compound, space group, case, method, remark, result, measured
monoclinic PbCdI₄, "C2/m, no. 12", "Bi_{Cd}, 1 in 6", r²SCAN+D3(BJ), -, lattice parameter a 15.89 Å; b lattice parameter 4.446 Å; c 7.777 Å; average distance from the impurity site to the 6 nearest atoms 3.232 Å; lattice volume change on a per-atom basis 0.990 %, -
monoclinic Y₃Pt₂Ni, "P2₁/m, no. 11", "V_{Y}[0] (next to 2 Ni and 5 Pt), 24-atom cell, from the pure elements", PBEsol, -, defect formation energy 3.87 eV, -
orthorhombic ScNiGa₂, "Cmcm, no. 63", -, optB88-vdW, -, density of states within about 0.4 eV of the Fermi energy 0.437 states/eV per atom, -
orthorhombic BaSrBi₂Cu₂S₆, "Amm2, no. 38", -, PET-OMat-S (machine-learned potential), -, average volume per atom 23.7 Å³/atom, -
rhombohedral PtPd₃Ga₄, "R3, no. 146", "V_{Pd}[0], 32-atom cell", PBEsol, -, density of states within about 0.4 eV of the Fermi energy 0.279 states/eV per atom, -
Sr3PtIn3Sn2, P-62m, -, TPSS, doubtful: it includes the strain energy of another functional's geometry, formation energy per atom -0.62 eV/atom, -
hexagonal Ru₂B₃, "P6₃/mmc, no. 194", "Cr_{Ru}, 1 in 16", HSE06, -, density of states within about 0.4 eV of the Fermi energy 0.171 states/eV per atom, -
Li2O, Fm-3m, "Cr substituting for Li, 1 in 32", MS-B86bl, doubtful: it includes the strain energy of another functional's geometry, ΔE_sub 3.92 eV, -
HfNiZn11, P-1, "neutral Zn vacancy (next to 1 Hf, 1 Ni and 12 Zn), 26-atom cell", PBEsol, -, density of states within about 0.4 eV of the Fermi energy 0.359 states/eV per atom, -
tetragonal Ti₅Ru₃, "P4/mmm, no. 123", -, r²SCAN, -, density of states within about 0.2 eV of the Fermi energy 0.678 states/eV per atom, -
(11-20)-oriented rhombohedral Ba₂PtPdGa₆ surface, "R-3m, no. 166", 9.8 Å film, HSE06, "doubtful: the cells may differ in a second way, such as a distortion that only some of them made, so their differences needn't come from the stated change", electron work function 3.83 eV, -
Ni7Al3, C2/m, "neutral Al vacancy (next to 2 Al and 10 Ni), 30-atom cell, Ni-rich", r²SCAN, -, defect formation energy 1.75 eV, -
Rb4Hg2O, C2/m, "(110) surface, 8.2 Å film", LDA, doubtful: it includes the strain energy of another functional's geometry, E_surf 0.21 J/m², -
Sn2Si4CGe5, R3, -, vdW-DF-cx, -, computed electronic band gap 0.00 eV, -
K2MnI6, Fm-3m, -, r²SCAN, -, maximum site-projected spin moment 3.749 Bohr magnetons, -
monoclinic PdZn₃, "C2/m, no. 12", "V_{Pd}[0], 32-atom cell, Pd-rich", PET-MAD-S 1.6 (machine-learned potential), -, defect formation energy 1.69 eV, -
TaNi3, Pm-3n, "Cu substituting for Ni, 1 in 24", OFR2, doubtful: it includes the strain energy of another functional's geometry, ΔE_sub 0.23 eV, -
(001)-oriented tetragonal Nb₅Se₄ surface, "I4/m, no. 87", 5.1 Å film, r²SCAN, -, electron work function 3.82 eV, -
Li2CrCl4, C2/c, -, TASK, not the ground state, maximum site-projected spin moment 3.600 Bohr magnetons, -
La2AuSb4, P-4m2, "neutral Sb-on-Au antisite, 28-atom cell, from the pure elements", r²SCAN, doubtful, defect formation energy 1.27 eV, -
MgLa2IrO6, -, "(010) film, about 8 Å thick", HSE06, -, magnetization M 0.10 Bohr magnetons per atom, -
triclinic Sn₃GeRuP₄, "P1, no. 1", -, PBEsol0, doubtful: it includes the strain energy of another functional's geometry, excess enthalpy over a mechanical mixture of P1 Ge₄RuP₄ and P1 Sn₄RuP₄ 26.29 meV/atom, -
Li4Sr4BiSb3, I4mm, -, HSE12, -, hole effective mass m_h* harmonically averaged over directions 0.262 mₑ; isotropic shear modulus μ (Hill approximation) 25.39 GPa; modulus of elasticity (Hill average) 61.32 GPa; highest zone-center phonon frequency of the computed cell 357.3 1/cm; excess enthalpy over a mechanical mixture of P4/nmm LiSrBi and P4/nmm LiSrSb 1.293 meV/atom; Poisson's ratio (Voigt–Reuss–Hill average) 0.207, -
(311)-oriented iridium surface, -, 3.5 Å film, LDA, -, computed electronic band gap 0.00 eV, "bulk Ir (fcc, Fm-3m): band gap = 0 eV (a metal, no gap)"